| crystal | space group | method | hole effective mass at 8° from the c* axis [m_0] | hole mass along the b-axis [m_0] |
|---|---|---|---|---|
| LiYbW2O8 | No. 13 | DFT-r2SCAN | 24 | 25 |